Simulation summary

crystal	symmetry	theory	electronic dielectric constant	observed
CdO (cadmium(II) oxide)	Fm-3m	HSEsol	5.21	electronic permittivity = 5.4